First-principles data

methyl-functionalized amorphous SiO2 (model of SiOCH) with 2.8 Si-CH3/nm² and 1.4 OH/nm², trihydrido(trimethylamine)aluminium adsorbed, 1.45 nm² surface unit cell by transition-state theory on rev-vdW-DF2//r²SCAN+rVV10 (remark: not checked against measurements; one patch of a glass that a learned potential made; the slab may have a lower form) → Arrhenius activation energy of molecular desorption at 250 °C 0.63 eV, log10 k_des (k_des in s⁻¹) for desorption of the intact molecule at 150 °C 8.9, log10 k_des (k_des in s⁻¹) for desorption of the intact molecule at 250 °C 10.4, log10 k_des (k_des in s⁻¹) for desorption of the intact molecule at 350 °C 11.3, log10 k_des (k_des in s⁻¹) for desorption of the intact molecule at 450 °C 12.0